Computed values

| formula | space group | system | theory | remark | result |
|---|---|---|---|---|---|
| adsorbate-free Si(100) with buckled Si-Si dimers in a p(2×2) arrangement | - | Mg atom (in C5H5Mg; bonded to 5 C, and to 2 Si of the surface) of the adsorbed product of the step MgCp2 → Mg(C5H5)* + C5H5*, adsorbed at a surface density of 0.85 × 10¹⁴ per cm² | r2SCAN on r2SCAN+rVV10 geometries | the product may have lower forms | Bader charge of Mg (ground state) 1.56 e; Bader charge of Mg (with the core hole, counting its charge) 1.50 e; adsorbate's gain of Bader electrons with the core hole (which overstates the charge transfer) 0.75 |
| antiferrodistortive SrTiO3 | - | Na–Sc complex (Na_Sr–Sc_Ti), charge -1, spin 1/2, about C1 symmetry, nucleus: Sc with 6 O at 2.03 to 2.09 Å, part of the defect, 4.32 Å from the atom with the most spin | r2SCAN on HSE06 geometries | transition-metal guests' couplings missed their lab check; this charge is never the stable one; some of the distortion may be the host's own | isotropic ⁴⁵Sc hyperfine coupling a 1.54 MHz; axial ⁴⁵Sc hyperfine coupling b (A∥ = a + 2b) 1.28 MHz |
| reaction N2H4* → 2 NH2* on Mo(321) precovered with 1.2 PhEt per nm² | - | 1.67 nm² cell, PhEt: ethylbenzene | harmonic transition-state theory on RPBE//rev-vdW-DF2 | any barrier to entering the layer is left out | log10 of the reaction probability per collision from the gas (300 °C, if the layer doesn't block it) 0.0 |
| Si0.5Ge0.5(100)(2×1) with two H per dimer (one on each atom) | - | etch step (*GeH)(*Si)2SiH + H2O2(g) → (*Si)2SiH(OH) + *GeH(OH) (H2O2 breaking the Si-Ge dimer bond), central Si, starting bonds to H/Si/Si/Ge = 1.49/2.35/2.36/2.46 Å, dissociation of the 2.46 Å bond, 1.22 nm² per cell | HSE06-D3(BJ)//r2SCAN+rVV10 | not checked against measurements; one random arrangement of the alloy | adsorption energy before reaction (negative if bound) -0.23 eV; reaction energy (from the separated reactants to the product) -4.55 eV |
| ordered Mg0.5Zn0.5O | #26 | Li interstitial, alloy with an ordered atomic arrangement | HSE06 + a hydrogenic model with r2SCAN's band mass | a lower state may be missing; the host's gap may be too narrow; this method missed its lab check | transition level above valence band (+1/0) 3.78 eV; transition level below conduction band (+1/0) 0.08 eV |
| subsurface sulfur occupying an interstitial position in Cu(100) | - | S: 1.7 at./nm², strongest-binding site 2.15–4.3 Å deep | BEEF-vdW on rescaled rev-vdW-DF2 geometries | the same calculation in rev-vdW-DF2 missed its lab check on pure metals | absorption energy (S taken from gaseous H2S minus H2, negative if exothermic) 2.25 eV; energy relative to S on the surface 3.83 eV |
| reaction TiCpCl3* → Ti(cyclo[CCHCHCHCH])Cl3* + H* on Si-terminated C54-TiSi2(111) precovered with 17.6 Ti per nm² | - | surface cell area 1.36 nm² | harmonic transition-state theory on r2SCAN+rVV10//rev-vdW-DF2 | the same calculation in rev-vdW-DF2 missed its lab check on clean surfaces' barriers; only an estimate, as no saddle converged; may be too fast, as any rise to the separated fragments isn't counted; further bonds break past the saddle | log10 of the reaction probability per collision from the gas (300 °C) 0.0 |
| reactant complex of the gas-phase reaction Al(CH3CH(CH3)O)(CH3)2 + Si(OH)3(Si(OH)3) → Al(CH3CH(CH3)O)(Si(OH)3)(CH3) + Si(OH)3(CH3) | - | singlet; second reactant: a molecular model of an oxygen vacancy, which is an Si-Si bond; surface modeled: silica | r2SCAN-D4//ωB97X-D3(BJ) | not checked against measurements | enthalpy at 298 K relative to the separated reactants -126.6 kJ/mol |
| 2H-MoS2 | #194 | O–H complex (O_S–H_i), 2H polytype, at the measured lattice, charge 0, Cs symmetry, local vibrational mode: the 3rd highest of 4, a bend or wag of H across its bond to O | r2SCAN | - | share of the mode's kinetic energy (on the defect's H) 0.83; share of the mode's kinetic energy (on the defect's O) 0.17; angle of the motion from the c axis (for the defect's H) 77 degrees |
| Zn2SnO4 (P4122) with 3.12% of the Zn atoms replaced by Mo (7.7×10²⁰ cm⁻³) | - | ordered array of neutral impurities, 6 nearest-neighbor O, pure host's r2SCAN lattice, spin-orbit coupling neglected | r2SCAN | not checked against measurements | Fermi level above the conduction band edge 0.948 eV |
| all-amorphous Al2O3-on-SiO2 stack | - | Si atom (bonded to 3 O at 1.64 Å and 1 Si at 2.50 Å; 1.3 Å from the defect's centre; 1.9 Å into the amorphous SiO2 from the interface) at an O vacancy (charge 0; 2.9 Å into the amorphous SiO2 from the interface) in a stack | r2SCAN ΔSCF on HSE06 geometries | atoms' shifts narrowly missed their lab check; one small model of the interface; the frozen core made Si's shifts 12% too large in test molecules | core-level Si 2p binding-energy shift (relative to the same atom without the defect) -0.36 eV |
| bulk CuCl crystal | F-43m | etch reaction CuCl(s) + CO(g) → CuCl(CO)(g) | ωB97M-V//r2SCAN+rVV10 | only r2SCAN+rVV10 has a lab check's verdict | overall reaction energy per atom removed 0.73 eV |